First-principles data

crystal	space group	system	functional	result	experiment
Cu2 P2 Si1	Pmmm	P = 5 GPa	DFT (r2SCAN)	unit cell dimension a 3.195 angstrom; b lattice parameter 3.742 angstrom; lattice parameter c 6.045 angstrom; theoretical density 4.989 g/cc; avg. NN distance rNN 2.316 angstrom; minimum first-shell coordination distance d_min of Cu 2.241 angstrom	-
wurtzite aluminium nitride	-	(0001) biaxial strain, ε = -1%	GLLB-SC	calculated Eg 6.52 eV	unstrained AlN (wurtzite, P63mc): band gap = 6.1 eV (0 K)
Pb2ZrHfO6	Amm2	-	SevenNet-l3i5 (machine-learned potential)	volume 14.9 Å³/atom	-
As2 Nb3 Sb2 Ta1	Cm	-	r²SCAN+rVV10	volume 19.4 Å³/atom	-